Computed values

With r2SCAN, we obtain for HfZrPd4Al2 [P-6m2] a real part ε1 of the complex permittivity for 633 nm light of 7.4 and an optical dielectric constant (imaginary part, 633 nm) of 8.2.